Computed values

We ran r2SCAN with HSE06 band edges on crystalline TaC on amorphous HfO2 with 4.5 O/nm² between them (remark: a learned potential made the glass; doubtful) and found that its hole barrier is 2.528 eV.
We ran r2SCAN with hybrid band edges on 4H-SiC covered by Hf0.6La0.4O1.54N0.17 (remark: a learned potential made the glass) and found that its hole barrier is 1.259 eV.
We ran r2SCAN with hybrid band edges on 4H-SiC covered by B0.9Al0.1O1.5 (remark: a learned potential made the glass) and found that its hole barrier is 3.531 eV.
We ran r2SCAN with hybrid band edges on amorphous Ta0.8Sc0.2O2.3 on GaN (remark: a learned potential made the glass) and found that its hole barrier is 1.163 eV.
When 4H-SiC covered by Ti0.8Tb0.2O1.38N0.35 is calculated with r2SCAN with hybrid band edges (remark: a learned potential made the glass; 4f levels left out), the hole barrier is 1.135 eV.
When Ag3Ti on amorphous HfO2 is calculated with r2SCAN with HSE06 band edges (remark: a learned potential made the glass; doubtful), the hole barrier is 4.10 eV.
When the crystalline V3TiN4–Al2O3 interface, with 4.5 O/nm² at the interface is calculated with r2SCAN with HSE06 band edges (remark: a learned potential made the glass; doubtful), the hole barrier is 2.951 eV.
We ran r2SCAN with HSE06 band edges on the crystalline Ti3NbN4–HfSiO4 interface (remark: a learned potential made the glass; doubtful) and found that its hole barrier is 4.774 eV.
When the W3Hf–HfO2 interface is calculated with r2SCAN with HSE06 band edges (remark: a learned potential made the glass; doubtful), the hole barrier is 4.206 eV.
We ran r2SCAN with HSE06 band edges on the crystalline Ta3Zn–ZrO2 interface (remark: a learned potential made the glass; doubtful) and found that its hole barrier is 4.092 eV.
When CaTl on amorphous HfO2 is calculated with r2SCAN with HSE06 band edges (remark: a learned potential made the glass; doubtful), the hole barrier is 4.593 eV.
When GaN covered by Ti0.9Hf0.1O2 is calculated with r2SCAN with hybrid band edges (remark: a learned potential made the glass), the hole barrier is 0.854 eV.
We ran r2SCAN+rVV10 with HSE06 band edges on a LaCu2(0001)/Bi2O3(010) stack (remark: this method failed a lab check: a barrier's change between two metals on one substrate) and found that its hole barrier is 2.49 eV.
When the Ni3Cd–HfO2 interface is calculated with r2SCAN with HSE06 band edges (remark: a learned potential made the glass; doubtful), the hole barrier is 3.907 eV.
When the crystalline W3Pt–ZrO2 interface, with 4.5 O/nm² at the interface is calculated with r2SCAN with HSE06 band edges (remark: a learned potential made the glass; doubtful), the hole barrier is 3.396 eV.
When Si(100) covered by ScTbO3 is calculated with r2SCAN with hybrid band edges (remark: a learned potential made the glass; this method failed its lab check; 4f levels left out), the hole barrier is 2.91 eV and the photoemission threshold is 2.76 eV.
We ran r2SCAN with HSE06 band edges on the Ta3Mo–HfO2 interface (remark: a learned potential made the glass; doubtful) and found that its hole barrier is 4.116 eV.
When 4H-SiC covered by Be0.8Ti0.2O1.2 is calculated with r2SCAN with hybrid band edges (remark: a learned potential made the glass), the hole barrier is 2.418 eV.
We ran r2SCAN with HSE06 band edges on the crystalline Mo3TiN4–HfO2 interface, with 2 O/nm² at the interface (remark: a learned potential made the glass; doubtful) and found that its hole barrier is 3.615 eV.
We ran r2SCAN with hybrid band edges on GaN covered by CaTiO3 (remark: a learned potential made the glass) and found that its hole barrier is 1.205 eV.
When amorphous Ba0.6Ti0.4O1.4 on 4H-SiC is calculated with r2SCAN with hybrid band edges (remark: a learned potential made the glass), the hole barrier is 2.13 eV.
We ran r2SCAN with HSE06 band edges on the crystalline Ni3Ir–ZrO2 interface, with 7 O/nm² at the interface (remark: a learned potential made the glass; doubtful) and found that its hole barrier is 2.239 eV.
When Si(100) covered by epitaxial HfO2, with 4 added O atoms is calculated with r2SCAN with dielectric-dependent hybrid r2SCAN band edges (remark: this method failed its lab check), the hole barrier is 4.86 eV and the photoemission threshold is 1.50 eV.
We ran r2SCAN with HSE06 band edges on the SrTi–HfO2 interface (remark: a learned potential made the glass; doubtful) and found that its hole barrier is 4.611 eV.
When GaN covered by Tm0.7Sc0.3O0.91N0.39 is calculated with r2SCAN with hybrid band edges (remark: a learned potential made the glass; 4f levels left out), the hole barrier is -0.559 eV.
We ran r2SCAN with HSE06 band edges on the crystalline NbWC2–Al2O3 interface, with 7 O/nm² at the interface (remark: a learned potential made the glass; doubtful) and found that its hole barrier is 3.463 eV.
When the crystalline NbTaC2–ZrO2 interface, with 7 O/nm² at the interface is calculated with r2SCAN with HSE06 band edges (remark: a learned potential made the glass; doubtful), the hole barrier is 3.875 eV.
We ran r2SCAN with HSE06 band edges on largely disordered Ba on amorphous ZrO2 (remark: a learned potential made the glass; doubtful) and found that its hole barrier is 4.364 eV.
When the CuSr–SiO2 interface is calculated with r2SCAN with HSE06 band edges (remark: a learned potential made the glass; doubtful), the hole barrier is 6.426 eV.
When the largely disordered BaW–ZrO2 interface, with 7 O/nm² at the interface is calculated with r2SCAN with HSE06 band edges (remark: a learned potential made the glass; doubtful), the hole barrier is 4.299 eV.
When a Rh(100)/Bi12GeO20(100) stack is calculated with r2SCAN+rVV10 with HSE06 band edges (remark: this method failed a lab check: a barrier's change between two metals on one substrate), the hole barrier is 2.29 eV.
When largely disordered LuW on amorphous Al2O3 is calculated with r2SCAN with HSE06 band edges (remark: a learned potential made the glass; doubtful), the hole barrier is 5.07 eV.